Q: What does GGA-PBE give for cubic antiperovskite Ca3AsN?
A: The calculated energy gap is 0.73 eV.